{"formula": "YCoGe2", "sg": "Cmcm, orthorhombic", "xc": "r2SCAN + spin-orbit coupling", "remark": "not checked against measurements", "ballistic conductance per area (across the (001) plane) [×10¹⁵ S/m²]": 0.694, "ballistic conductance per area (across the (100) plane) [×10¹⁵ S/m²]": 0.594, "ballistic conductance per area (across the (010) plane) [×10¹⁵ S/m²]": 0.301, "ballistic conductance per area (across the (110) plane) [×10¹⁵ S/m²]": 0.584, "ballistic conductance per area (across the (101) plane) [×10¹⁵ S/m²]": 0.653, "ballistic conductance per area (across the (011) plane) [×10¹⁵ S/m²]": 0.679}
{"formula": "aluminum-doped ZrO2, antipolar orthorhombic phase (Pbca), 12.5% of cation sites doped, 3.12% of oxygen sites vacant as compensation", "case": "film constrained in plane to the (111) net of the polar phase, biaxially strained by 0%, own lowest-energy orientation, alloy modeled by one Zr28Al4O62 SQS", "xc": "r2SCAN+rVV10", "remark": "not checked against measurements; the polar phase is strongly distorted", "energy relative to the polar Pca21 film [meV per formula unit]": 34.7}
{"formula": "NbAl3", "sg": "I4/mmm, tetragonal", "case": "vacancy-mediated migration of silicon, on the Al sublattice, in a pair with one Al vacancy", "xc": "optB86b-vdW on r2SCAN geometries", "remark": "not checked against measurements; activation energies built on it missed their lab check", "migration barrier (within the (001) plane) [eV]": 1.03, "upper bound on the migration barrier (in all three dimensions) [eV]": 1.24, "top of the highest hop in which the guest moves (above the lowest guest-vacancy pair) [eV]": 1.00}
{"formula": "rearranged form of amorphous HfO2 with F, then modified (added HF: 6.7 per nm²)", "case": "recoil ejection of HfF5 from the surface, outward-normal kick to the whole HfF5 group incl. shared ligands, 2 Hf-F and 3 F-Hf bonds to the surface, Hf 1.62 Å below the highest atom, 1.19 nm² cell, 0 K, single trajectory at 12.83 eV recoil", "xc": "r2SCAN molecular dynamics", "remark": "may be off, as the trajectory didn't conserve energy well; a learned potential made the glass", "force pulling the HfF5 back (at 17.8 fs) [eV/Å]": 5.24, "force pulling the HfF5 back (at 37.3 fs) [eV/Å]": 3.20, "force pulling the HfF5 back (at 58.3 fs) [eV/Å]": 0.96, "force pulling the HfF5 back (at 79.3 fs) [eV/Å]": 0.62, "force pulling the HfF5 back (at 101.8 fs) [eV/Å]": 0.91, "force pulling the HfF5 back (at 125.8 fs) [eV/Å]": 0.72}
{"formula": "M-phase (P21/c) HfO2 (-111) film with 6 layers of metal ions and vacuum on both sides", "case": "2 H2O per face per 44 Å² cell, 2 Y_Hf and 1 O vacancy, second-layer cation dopants", "xc": "LDA on r2SCAN+rVV10 geometries", "remark": "the same calculation in r2SCAN+rVV10 missed its lab check", "segregation energy from the film's middle (negative if favorable) [eV per Y]": -0.206}
{"formula": "α-Al2O3 (0001) (hydroxylated, bridging OH: 15.3 nm⁻²)", "case": "Si atom (in a molecule with no bond to the surface; bonded to 4 O) of intact adsorbed Si(OEt)4, areal coverage of 0.73 per square nanometer", "xc": "HSE06 ΔSCF on r2SCAN+rVV10 geometries", "remark": "not checked against measurements", "core-level Si 2p3/2 binding-energy shift (relative to Si bonded to 4 O in gaseous Si(OEt)4) [eV]": -0.46}
{"formula": "decomposition of surface-bound RuOF4 to surface-bound RuF4 and O on Ru(0001) with 5.9 coadsorbed CH3 per nm²", "case": "cell cross-section 1.02 nm^2", "xc": "harmonic transition-state theory on optB88-vdW//rev-vdW-DF2", "remark": "the same calculation in rev-vdW-DF2 missed its lab check on clean surfaces' barriers; may be too fast, as any rise to the separated fragments isn't counted", "log10 of the forward rate constant in s⁻¹ (200 °C)": 11.2, "log10 of the forward rate constant in s⁻¹ (300 °C)": 11.5, "log10 of the forward rate constant in s⁻¹ (400 °C)": 11.7}
{"formula": "α-quartz SiO2", "sg": "P3_221, trigonal", "case": "potassium–gallium defect pair (K(i)–Ga(Si)), charge +1, spin 1/2, about C1 symmetry, nucleus: O with 1 Si at 1.62 Å, 1 Ga at 1.81 Å and 1 K at 2.77 Å, 2.47 Å from the atom with the most spin", "xc": "PBEsol on HSE06 geometries", "remark": "HSE06, which gave the structure, may spread the hole too far; the sign means little, as η is near 1", "quadrupole coupling eQVzz/h of ¹⁷O [MHz]": 4.62}